DFT-r2SCAN predicts that tetragonal BeS (space group P4$_2$/mnm, #136) (remark: without LO-TO splitting) has a highest phonon wavenumber at q = 0 (without LO–TO splitting) of 616 cm⁻¹.

BEEF-vdW predicts that rhombohedral ZrSe$_2$ (space group R-3m, #166) (under biaxial strain of +1.5% in the (0001) plane, other dimensions fixed) has a strain energy per atom of 4.305 meV atom⁻¹ and a half-trace of the in-plane stress tensor (compression negative) of 1.599 GPa.

r²SCAN+D3(BJ) gives tetragonal KNaLi$_2$Se$_2$ (space group P4mm, #99) (same cell size and shape as KNaLi$_2$S$_2$) a calculated band gap of 3.17 eV.

SevenNet-l3i5 (machine-learned potential) predicts that Zn2SnSiSbAs3 (space group P1) has a shear modulus (VRH average) of 18.12 GPa, a Hill-averaged Young's modulus of 48.84 GPa, a Poisson's ratio (Voigt–Reuss–Hill average) of 0.348, a longitudinal wave velocity of the polycrystalline aggregate of 3.932 km/s, a transverse acoustic velocity v$_T$ in polycrystalline form of 1.900 km/s and a Debye temperature (elastic) of 215.2 K.

r²SCAN-L gives monoclinic KZrO$_3$ (space group C2/m, #12) (remark: doubtful) an electron effective mass of 1.14 m0.

DFT-r2SCAN predicts that cubic CaMgLaGa (space group F-43m, #216) has a length of lattice vector a of 7.636 angstrom, a D$_{calc}$ of 4.073 g cm⁻³ and a mean nearest-neighbour distance of 3.306 angstrom.

rMS-RPBEl gives rhombohedral YHfP$_2$ (space group R-3m, #166) an E$_{form}$ of -1.47 eV per atom.

DFT-r2SCAN gives ScRhFeCd (space group F-43m) a volume per atom of 16.4 Å³ per atom.

DFT-r2SCAN predicts that trigonal ordered Sc$_{0.5}$In$_{0.5}$N (space group P3m1, #156) (under 12 GPa) has a calculated min. direct gap of 1.384 eV.

HISS predicts that TaRu3Ga2 (space group P4/mmm) has a volume per atom of 14.0 Å³ per atom.

DFT-r2SCAN gives beta-MnB (under biaxial strain of +2% in the (100) plane, other dimensions fixed) a net spin moment of 1.05 μ_B/atom. Experimentally, unstrained MnB (Pnma) has a saturation moment per atom of 0.96 μB (0 K).

DFT-r2SCAN gives monoclinic ordered GaP$_{0.5}$Sb$_{0.5}$ (space group Cm, #8) (same cell size and shape as Ga$_2$AsSb) (remark: without LO-TO splitting) a highest phonon wavenumber at q = 0 (without LO–TO splitting) of 329 cm⁻¹.

MACE-MPA-0 (machine-learned potential) gives monoclinic Sr$_5$ZnO$_6$ (space group C2/m, #12) an E$_{form}$ of -2.54 eV per atom.

DFT-r2SCAN gives cubic CaMgZnAl (space group F-43m, #216) (under 3 GPa) a length of lattice vector a of 6.828 angstrom, a D$_{calc}$ of 3.270 g cm⁻³, a mean nearest-neighbour distance of 2.957 angstrom, a minimum distance from Zn to its nearest neighbors of 2.957 angstrom, a maximum distance from Zn to its first-shell neighbors of 2.957 angstrom and a relative volume change of -5.628 %.

DFT (LDA) predicts that tetragonal MgBi$_2$O$_6$ (space group P4$_2$/mnm, #136) (+1% biaxial strain parallel to (001)) has a strain energy per atom of 1.678 meV atom⁻¹ and a half-trace of the in-plane stress tensor (compression negative) of 2.087 GPa.

DFT-PBEsol gives cubic BaWF$_6$ (space group Fm-3m, #225) (-1% [001] uniaxial strain) a strain energy per atom of 0.785 meV atom⁻¹ and a uniaxial stress σ (positive in tension) of -1.221 GPa.

DFT-PBEsol gives cubic SrTe (space group Pm-3m, #221) (same cell size and shape as BaTe) (remark: without LO-TO splitting) a highest phonon wavenumber at q = 0 (without LO–TO splitting) of 47 cm⁻¹.

DFT (LDA) predicts that rhombohedral SrCaPt$_3$Zn (space group R3m, #160) (+0.75% [1-100] uniaxial strain) has a volume per atom of 18.2 Å³ per atom.

DFT (LDA) predicts that orthorhombic Ta$_2$SiC (space group Imm2, #44) (same cell size and shape as W$_2$SiC) has a DOS near E$_F$ (about ±0.2 eV) of 0.338 states/eV per atom and a mean magnitude of the group velocity on the Fermi surface of 3.374 10⁵ m/s.

DFT-PBEsol gives trigonal Pt$_3$Au$_2$ (space group P-3m1, #164) (+1% biaxial strain parallel to (11-20)) a volume per atom of 15.9 Å³ per atom.

PET-OMat-S (machine-learned potential) gives rhombohedral K$_2$InTlI$_6$ (space group R3, #146) an E$_{form}$ of -1.04 eV per atom.

DFT-HSE06 predicts that tetragonal Sc$_2$HfNbGe$_2$ (space group P-4m2, #115) has an E$_{form}$ of -0.74 eV per atom.

DFT-r2SCAN gives tetragonal MgCd$_2$ZnS$_4$ (space group P-42m, #111) a volume per atom of 23.1 Å³ per atom.

WC gives rhombohedral Na₃AuTe₂ (space group R3̄c) a Debye temperature (elastic) of 142.4 K.

DFT-PBEsol predicts that trigonal Mg$_5$CdSe$_6$ (space group P31m, #157) has a volume per atom of 26.5 Å³ per atom.

r²SCAN+D4 gives tetragonal BeCdSe$_2$ (space group I-42d, #122) an E$_{form}$ of -0.83 eV per atom.

DFT-HSE06 predicts that tetragonal YZrBi (space group P4/nmm, #129) has a calculated band gap of 0.00 eV.

DFT-PBEsol gives trigonal RbMoSeO$_6$ (space group P312, #149) (+3% [11-20] uniaxial strain) a DOS near E$_F$ (about ±0.2 eV) of 0.195 states/eV per atom, a strain energy per atom of 4.079 meV atom⁻¹ and a uniaxial stress σ (positive in tension) of 3.195 GPa.

DFT-HSE06 predicts that AgAuCd2Ga2Te6 (space group P1) has a volume per atom of 32.1 Å³ per atom.

DFT (LDA) predicts that orthorhombic TiTe$_3$ (space group Cmcm, #63) has a softest optical mode frequency at q = 0 (negative if unstable) of 34.15 cm⁻¹.

DFT-HSE06 gives 3R-WS2 (space group R3m) a calculated band gap of 1.60 eV. When it is measured, the optical gap is 2.07 eV (3R).

DFT-r2SCAN predicts that hexagonal LuTe (space group P-6m2, #187) (same cell size and shape as ZrTe) has a mean nearest-neighbour distance of 2.928 angstrom and an average of the 6 shortest interatomic distances from the Lu site of 2.928 angstrom.